Calculated properties

| formula | system | method | remark | minimum bond distance r_min(Al–Ru) [Å] | longest Al–Ru bond [Å] | smallest bonded Al–Al distance [Å] | largest bond length d(Al–Al) [Å] | Al–O(ads) bond length [Å] |
|---|---|---|---|---|---|---|---|---|
| bare, unpassivated (110) RuAl | surface Al atom (bonded to 6 Ru and 2 Al, and to O of the adsorbate; 0.1 Å above the adsorbate-free surface's top heavy atom) beside intact adsorbed AlMe2(OiPr), coverage 1.00 per nm² | r2SCAN+rVV10 | at best metastable, as a reacted form is lower | 2.60 | 2.68 | 2.98 | 2.99 | 1.93 |